Computed values

- amorphous Ga-Zn-O with Ga:Zn = 1:1, O atom (neighbours Ga at 1.85 Å (which has 4 O), Ga at 1.87 Å (3 O), Zn at 1.95 Å (4 O); 1.81 Å from the defect) at an O vacancy holding one H (charge -1; as H on metal; the missing O was bonded to 2 Ga and 1 Zn; nearest metals Ga at 1.9 Å, Zn at 1.9 Å, Ga at 2.4 Å, Zn at 3.2 Å and Ga at 3.3 Å): r2SCAN (remark: not checked against measurements; a learned potential made the glass; metals trap two of the electrons, and in HSE06 such forms are almost never as stable as charge +1; without the cell's charged background, about 0.2 eV higher per unit of positive charge; with the core hole its sign may differ) initial-state chemical shift of the O 1s binding energy from its mean in the defect-free film -0.33 eV, initial-state O 1s core-level shift (CLS) from the same atom's binding energy in the pristine structure -1.20 eV
- amorphous In-Zn-O with In:Zn = 2:1, O atom (bonded to 3 In; 3.70 Å from the defect) at an O vacancy (charge +2; the missing O was bonded to 3 In; nearest metals In at 2.1 Å, In at 2.6 Å, In at 3.4 Å, In at 3.5 Å and In at 3.5 Å): r2SCAN (remark: not checked against measurements; a learned potential made the glass; without the cell's charged background, about 0.2 eV higher per unit of positive charge; with the core hole its sign may differ) initial-state chemical shift of the O 1s binding energy from its mean in the defect-free film -0.37 eV, initial-state O 1s core-level shift (CLS) from the same atom's binding energy in the pristine structure 0.03 eV
- amorphous Ga-Zn oxide (Ga:Zn = 5:1), O atom (bonded to 2 Ga and 1 Zn; 3.88 Å from the defect) at an O vacancy holding one H (charge -1; as H on metal; the missing O was bonded to 2 Ga and 2 Zn; nearest metals Ga at 1.4 Å, Ga at 1.7 Å, Ga at 2.1 Å, Ga at 3.0 Å and Ga at 3.6 Å): r2SCAN (remark: not checked against measurements; a learned potential made the glass; metals trap two of the electrons, and in HSE06 such forms are almost never as stable as charge +1; without the cell's charged background, about 0.2 eV higher per unit of positive charge; with the core hole its sign may differ) initial-state chemical shift of the O 1s binding energy from its mean in the defect-free film 0.15 eV, initial-state O 1s core-level shift (CLS) from the same atom's binding energy in the pristine structure -0.14 eV
- amorphous In-Ga-Zn oxide (In:Ga:Zn = 2:1:1), O atom (bonded to 2 In and 1 Ga; 2.84 Å from the defect) at an O vacancy holding one H (charge -1; as H on metal; the missing O was bonded to 2 In and 1 Ga; nearest metals Ga at 1.5 Å, In at 1.7 Å, In at 2.3 Å, Ga at 3.8 Å and In at 3.9 Å): r2SCAN (remark: not checked against measurements; a learned potential made the glass; metals trap two of the electrons, and in HSE06 such forms are almost never as stable as charge +1; without the cell's charged background, about 0.2 eV higher per unit of positive charge; with the core hole its sign may differ) initial-state chemical shift of the O 1s binding energy from its mean in the defect-free film -0.27 eV, initial-state O 1s core-level shift (CLS) from the same atom's binding energy in the pristine structure -0.06 eV
- am-InGaZnO4, O atom (bonded to 2 In and 1 Ga; 3.14 Å from the defect) at an O vacancy holding two H (charge 0; as two H on metals; the missing O was bonded to 2 In and 1 Zn; nearest metals In at 2.0 Å, In at 2.4 Å, Zn at 3.2 Å, Ga at 3.3 Å and Ga at 3.6 Å): r2SCAN (remark: not checked against measurements; a learned potential made the glass; with the core hole its sign may differ) initial-state chemical shift of the O 1s binding energy from its mean in the defect-free film -0.56 eV, initial-state O 1s core-level shift (CLS) from the same atom's binding energy in the pristine structure -0.06 eV
- amorphous In-Ga-Zn oxide (In:Ga:Zn = 4:1:1), O atom (bonded to 4 In; 3.30 Å from the defect) at interstitial H (charge +1; as a hydroxyl; nearest metals In at 2.6 Å, In at 2.6 Å, In at 2.7 Å, In at 3.2 Å and In at 3.5 Å): r2SCAN (remark: not checked against measurements; a learned potential made the glass; the structure isn't a minimum in HSE06; without the cell's charged background, about 0.2 eV higher per unit of positive charge; with the core hole its sign may differ) initial-state chemical shift of the O 1s binding energy from its mean in the defect-free film 0.26 eV, initial-state O 1s core-level shift (CLS) from the same atom's binding energy in the pristine structure 0.11 eV
- amorphous In-Ga-Zn oxide (In:Ga:Zn = 1:1:2), O atom (bonded to 1 In and 3 Zn; 2.71 Å from the defect) at an O vacancy holding one H (charge -1; as H on metal; the missing O was bonded to 1 In, 1 Ga and 2 Zn; nearest metals Zn at 2.0 Å, Ga at 2.0 Å, In at 2.1 Å, Zn at 2.3 Å and Zn at 3.4 Å): r2SCAN (remark: not checked against measurements; a learned potential made the glass; it may ionize in a larger cell; metals trap two of the electrons, and in HSE06 such forms are almost never as stable as charge +1; without the cell's charged background, about 0.2 eV higher per unit of positive charge; with the core hole its sign may differ) initial-state chemical shift of the O 1s binding energy from its mean in the defect-free film -0.24 eV, initial-state O 1s core-level shift (CLS) from the same atom's binding energy in the pristine structure -0.06 eV
- amorphous In-Zn oxide (In:Zn = 1:1), O atom (bonded to 2 In and 2 Zn; 2.84 Å from the defect) at interstitial H (charge -1; as H on metal; nearest metals Zn at 1.7 Å, In at 1.9 Å, Zn at 2.5 Å, Zn at 3.2 Å and In at 3.3 Å): r2SCAN (remark: not checked against measurements; a learned potential made the glass; usually not the lowest form at this charge; without the cell's charged background, about 0.2 eV higher per unit of positive charge; with the core hole its sign may differ) initial-state chemical shift of the O 1s binding energy from its mean in the defect-free film -0.23 eV, initial-state O 1s core-level shift (CLS) from the same atom's binding energy in the pristine structure 0.06 eV
- amorphous In-Ga-Zn oxide (In:Ga:Zn = 3:1:2), O atom (bonded to 1 In, 1 Ga and 1 Zn; 2.85 Å from the defect) at an O vacancy holding one H (charge -1; as H on metal; the missing O was bonded to 2 In and 1 Ga; nearest metals Ga at 1.8 Å, In at 2.2 Å, In at 2.4 Å, Ga at 3.4 Å and Zn at 3.5 Å): r2SCAN (remark: not checked against measurements; a learned potential made the glass; it may ionize in a larger cell; metals trap two of the electrons, and in HSE06 such forms are almost never as stable as charge +1; without the cell's charged background, about 0.2 eV higher per unit of positive charge; with the core hole its sign may differ) initial-state chemical shift of the O 1s binding energy from its mean in the defect-free film -0.01 eV, initial-state O 1s core-level shift (CLS) from the same atom's binding energy in the pristine structure -0.24 eV
- amorphous InGaZnO_x (In/Ga/Zn molar ratio 2/3/1), O atom (bonded to 3 In and 1 Zn; 2.50 Å from the defect) at an O vacancy holding one H (charge +1; as H on metal; the missing O was bonded to 2 In, 1 Ga and 1 Zn; nearest metals Ga at 1.8 Å, In at 2.1 Å, Zn at 2.5 Å, In at 2.5 Å and In at 3.6 Å): r2SCAN (remark: not checked against measurements; a learned potential made the glass; without the cell's charged background, about 0.2 eV higher per unit of positive charge; with the core hole its sign may differ) initial-state chemical shift of the O 1s binding energy from its mean in the defect-free film -0.10 eV, initial-state O 1s core-level shift (CLS) from the same atom's binding energy in the pristine structure 0.11 eV
- amorphous InGaZnO_x (In/Ga/Zn molar ratio 2/2/1), O atom (bonded to 2 Ga and 1 Zn; 3.79 Å from the defect) at interstitial H (charge -1; as H on metal; nearest metals Zn at 1.6 Å, In at 2.0 Å, In at 3.3 Å, Ga at 3.4 Å and In at 3.6 Å): r2SCAN (remark: not checked against measurements; a learned potential made the glass; usually not the lowest form at this charge; includes a lasting rearrangement of the glass; without the cell's charged background, about 0.2 eV higher per unit of positive charge; with the core hole its sign may differ) initial-state chemical shift of the O 1s binding energy from its mean in the defect-free film -0.02 eV, initial-state O 1s core-level shift (CLS) from the same atom's binding energy in the pristine structure -0.14 eV
- amorphous InGaZnO_x (In/Ga/Zn molar ratio 1/3/2), O atom (bonded to 2 In and 1 Zn; 2.74 Å from the defect) at an O vacancy holding two H (charge 0; as two H on metals; the missing O was bonded to 2 Ga and 1 Zn; nearest metals Ga at 1.7 Å, Zn at 2.0 Å, Ga at 2.0 Å, Ga at 3.1 Å and In at 3.4 Å): r2SCAN (remark: not checked against measurements; a learned potential made the glass; with the core hole its sign may differ) initial-state chemical shift of the O 1s binding energy from its mean in the defect-free film -0.98 eV, initial-state O 1s core-level shift (CLS) from the same atom's binding energy in the pristine structure -0.03 eV
- amorphous In-Ga-O with In:Ga = 1:5, O atom (bonded to 3 Ga; 3.16 Å from the defect) at an O vacancy holding one H (charge -1; as H on metal; the missing O was bonded to 3 Ga; nearest metals Ga at 1.8 Å, Ga at 1.9 Å, Ga at 2.2 Å, Ga at 3.3 Å and Ga at 3.9 Å): r2SCAN (remark: not checked against measurements; a learned potential made the glass; metals trap two of the electrons, and in HSE06 such forms are almost never as stable as charge +1; without the cell's charged background, about 0.2 eV higher per unit of positive charge; with the core hole its sign may differ) initial-state chemical shift of the O 1s binding energy from its mean in the defect-free film -0.30 eV, initial-state O 1s core-level shift (CLS) from the same atom's binding energy in the pristine structure 0.06 eV
- amorphous Ga-Zn oxide (Ga:Zn = 2:1), O atom (bonded to 3 Ga; 3.77 Å from the defect) at interstitial H (charge +1; as a hydroxyl; nearest metals Ga at 2.4 Å, Ga at 2.5 Å, Zn at 2.8 Å, Zn at 2.9 Å and Zn at 3.3 Å): r2SCAN (remark: not checked against measurements; a learned potential made the glass; includes a lasting rearrangement of the glass; without the cell's charged background, about 0.2 eV higher per unit of positive charge; with the core hole its sign may differ) initial-state chemical shift of the O 1s binding energy from its mean in the defect-free film 0.55 eV, initial-state O 1s core-level shift (CLS) from the same atom's binding energy in the pristine structure -0.09 eV
- am-In2O3, O atom (bonded to 4 In; 2.58 Å from the defect) at an O vacancy holding two H (charge +2; as one H on metal and a hydroxyl; the missing O was bonded to 4 In; nearest metals In at 2.0 Å, In at 2.3 Å, In at 2.4 Å, In at 3.0 Å and In at 3.7 Å): r2SCAN (remark: not checked against measurements; a learned potential made the glass; without the cell's charged background, about 0.2 eV higher per unit of positive charge; with the core hole its sign may differ) initial-state chemical shift of the O 1s binding energy from its mean in the defect-free film -0.28 eV, initial-state O 1s core-level shift (CLS) from the same atom's binding energy in the pristine structure 0.00 eV
- amorphous InGaZnO_x (In/Ga/Zn molar ratio 1/3/6), O atom (bonded to 1 In and 3 Zn; 2.97 Å from the defect) at interstitial H (charge +1; as a hydroxyl; nearest metals Zn at 2.4 Å, Ga at 2.5 Å, Zn at 2.6 Å, Zn at 2.8 Å and Zn at 2.9 Å): r2SCAN (remark: not checked against measurements; a learned potential made the glass; without the cell's charged background, about 0.2 eV higher per unit of positive charge; with the core hole its sign may differ) initial-state chemical shift of the O 1s binding energy from its mean in the defect-free film 0.10 eV, initial-state O 1s core-level shift (CLS) from the same atom's binding energy in the pristine structure 0.06 eV
- amorphous In-Zn oxide (In:Zn = 1:3), O atom (bonded to 2 In and 1 Zn; to 2 In and 2 Zn without the defect; 2.30 Å from the defect) at an O vacancy holding one H (charge +1; as H on metal; the missing O was bonded to 3 In and 1 Zn; nearest metals Zn at 2.0 Å, In at 2.1 Å, In at 2.2 Å, In at 2.7 Å and Zn at 2.8 Å): r2SCAN (remark: not checked against measurements; a learned potential made the glass; without the cell's charged background, about 0.2 eV higher per unit of positive charge; with the core hole its sign may differ) initial-state chemical shift of the O 1s binding energy from its mean in the defect-free film 0.22 eV, initial-state O 1s core-level shift (CLS) from the same atom's binding energy in the pristine structure 0.04 eV
- amorphous In-Zn-O with In:Zn = 1:2, O atom (bonded to 2 In and 2 Zn; 3.27 Å from the defect) at an O vacancy (charge 0; the missing O was bonded to 2 In and 2 Zn; nearest metals In at 2.0 Å, Zn at 2.0 Å, Zn at 2.1 Å, In at 2.4 Å and Zn at 3.4 Å): r2SCAN (remark: not checked against measurements; a learned potential made the glass; it may ionize in a larger cell; with the core hole its sign may differ) initial-state chemical shift of the O 1s binding energy from its mean in the defect-free film 0.39 eV, initial-state O 1s core-level shift (CLS) from the same atom's binding energy in the pristine structure 0.04 eV
- amorphous InGaZnO_x (In/Ga/Zn molar ratio 3/1/1), O atom (bonded to 3 In; 3.92 Å from the defect) at an O vacancy (charge +2; the missing O was bonded to 3 In; nearest metals In at 2.6 Å, In at 2.6 Å, In at 2.7 Å, In at 3.1 Å and In at 3.5 Å): r2SCAN (remark: not checked against measurements; a learned potential made the glass; without the cell's charged background, about 0.2 eV higher per unit of positive charge; with the core hole its sign may differ) initial-state chemical shift of the O 1s binding energy from its mean in the defect-free film -0.17 eV, initial-state O 1s core-level shift (CLS) from the same atom's binding energy in the pristine structure 0.25 eV
- amorphous InGaZnO_x (In/Ga/Zn molar ratio 2/1/2), O atom (neighbours Zn at 1.96 Å (which has 4 O), In at 2.08 Å (5 O), In at 2.09 Å (6 O); 3.01 Å from the defect) at an O vacancy (charge 0; the missing O was bonded to 1 In and 2 Ga; nearest metals Ga at 1.6 Å, Ga at 1.6 Å, In at 2.7 Å, Ga at 3.2 Å and Zn at 3.3 Å): r2SCAN (remark: not checked against measurements; a learned potential made the glass; with the core hole its sign may differ) initial-state chemical shift of the O 1s binding energy from its mean in the defect-free film -0.32 eV, initial-state O 1s core-level shift (CLS) from the same atom's binding energy in the pristine structure -0.33 eV
- amorphous In-Ga-Zn oxide (In:Ga:Zn = 1:2:1), O atom (bonded to 1 In, 1 Ga and 2 Zn; 3.39 Å from the defect) at an O vacancy holding two H (charge 0; as two H on metals; the missing O was bonded to 1 In, 2 Ga and 1 Zn; nearest metals Zn at 1.9 Å, Ga at 2.0 Å, In at 2.2 Å, Ga at 3.0 Å and Ga at 3.2 Å): r2SCAN (remark: not checked against measurements; a learned potential made the glass; includes a lasting rearrangement of the glass; with the core hole its sign may differ) initial-state chemical shift of the O 1s binding energy from its mean in the defect-free film -0.05 eV, initial-state O 1s core-level shift (CLS) from the same atom's binding energy in the pristine structure -0.05 eV
- amorphous InGaZnO_x (In/Ga/Zn molar ratio 1/1/4), O atom (neighbours Ga at 1.81 Å (which has 4 O), Ga at 1.87 Å (4 O), Zn at 1.99 Å (4 O); 3.89 Å from the defect) at interstitial H (charge -1; as H on metal; nearest metals Zn at 1.6 Å, Zn at 1.7 Å, Zn at 2.9 Å, Ga at 3.2 Å and In at 3.5 Å): r2SCAN (remark: not checked against measurements; a learned potential made the glass; usually not the lowest form at this charge; includes a lasting rearrangement of the glass; without the cell's charged background, about 0.2 eV higher per unit of positive charge; with the core hole its sign may differ) initial-state chemical shift of the O 1s binding energy from its mean in the defect-free film 0.50 eV, initial-state O 1s core-level shift (CLS) from the same atom's binding energy in the pristine structure -0.92 eV
- amorphous Ga-Zn oxide (Ga:Zn = 1:2), O atom (bonded to 1 Ga and 2 Zn; 2.79 Å from the defect) at an O vacancy holding one H (charge -1; as H on metal; the missing O was bonded to 2 Ga and 1 Zn; nearest metals Ga at 1.6 Å, Ga at 1.7 Å, Zn at 2.1 Å, Zn at 2.6 Å and Zn at 3.5 Å): r2SCAN (remark: not checked against measurements; a learned potential made the glass; metals trap two of the electrons, and in HSE06 such forms are almost never as stable as charge +1; without the cell's charged background, about 0.2 eV higher per unit of positive charge; with the core hole its sign may differ) initial-state chemical shift of the O 1s binding energy from its mean in the defect-free film -0.63 eV, initial-state O 1s core-level shift (CLS) from the same atom's binding energy in the pristine structure -0.13 eV
- amorphous InGaZnO_x (In/Ga/Zn molar ratio 5/1/3), O atom (bonded to 3 In and 1 Zn; 2.80 Å from the defect) at interstitial H (charge -1; as a hydroxyl; nearest metals In at 2.5 Å, In at 2.6 Å, In at 2.6 Å, In at 2.7 Å and Zn at 3.4 Å): r2SCAN (remark: not checked against measurements; a learned potential made the glass; it may ionize in a larger cell; metals trap two of the electrons, and in HSE06 such forms are almost never as stable as charge +1; includes a lasting rearrangement of the glass; without the cell's charged background, about 0.2 eV higher per unit of positive charge; with the core hole its sign may differ) initial-state chemical shift of the O 1s binding energy from its mean in the defect-free film -0.07 eV, initial-state O 1s core-level shift (CLS) from the same atom's binding energy in the pristine structure -0.05 eV
- amorphous In-Ga-O with In:Ga = 1:2, O atom (bonded to 1 In and 2 Ga; 3.19 Å from the defect) at interstitial H (charge -1; as H on metal; nearest metals In at 1.8 Å, Ga at 2.1 Å, Ga at 3.1 Å, Ga at 3.4 Å and Ga at 3.7 Å): r2SCAN (remark: not checked against measurements; a learned potential made the glass; usually not the lowest form at this charge; without the cell's charged background, about 0.2 eV higher per unit of positive charge; with the core hole its sign may differ) initial-state chemical shift of the O 1s binding energy from its mean in the defect-free film -0.36 eV, initial-state O 1s core-level shift (CLS) from the same atom's binding energy in the pristine structure 0.02 eV
- amorphous InGaZnO_x (In/Ga/Zn molar ratio 5/1/6), O atom (bonded to 2 In and 1 Zn; 3.68 Å from the defect) at an O vacancy holding two H (charge +2; as one H on metal and a hydroxyl; the missing O was bonded to 2 In and 1 Ga; nearest metals Ga at 1.7 Å, In at 2.1 Å, Zn at 3.2 Å, In at 3.3 Å and Zn at 3.4 Å): r2SCAN (remark: not checked against measurements; a learned potential made the glass; without the cell's charged background, about 0.2 eV higher per unit of positive charge; with the core hole its sign may differ) initial-state chemical shift of the O 1s binding energy from its mean in the defect-free film -0.56 eV, initial-state O 1s core-level shift (CLS) from the same atom's binding energy in the pristine structure 0.13 eV
- amorphous In-Ga-O with In:Ga = 3:1, O atom (bonded to 2 In and 1 Ga; 3.13 Å from the defect) at interstitial H (charge -1; as H on metal; nearest metals In at 1.8 Å, In at 2.0 Å, Ga at 2.8 Å, In at 3.0 Å and Ga at 3.1 Å): r2SCAN (remark: not checked against measurements; a learned potential made the glass; usually not the lowest form at this charge; without the cell's charged background, about 0.2 eV higher per unit of positive charge; with the core hole its sign may differ) initial-state chemical shift of the O 1s binding energy from its mean in the defect-free film 0.15 eV, initial-state O 1s core-level shift (CLS) from the same atom's binding energy in the pristine structure -0.15 eV
- amorphous InGaZnO_x (In/Ga/Zn molar ratio 2/1/3), O atom (bonded to 2 In and 2 Zn; 2.60 Å from the defect) at an O vacancy (charge +2; the missing O was bonded to 1 In, 1 Ga and 2 Zn; nearest metals Zn at 2.1 Å, Zn at 2.1 Å, In at 2.4 Å, Ga at 2.6 Å and In at 3.0 Å): r2SCAN (remark: not checked against measurements; a learned potential made the glass; without the cell's charged background, about 0.2 eV higher per unit of positive charge; with the core hole its sign may differ) initial-state chemical shift of the O 1s binding energy from its mean in the defect-free film -0.30 eV, initial-state O 1s core-level shift (CLS) from the same atom's binding energy in the pristine structure 0.18 eV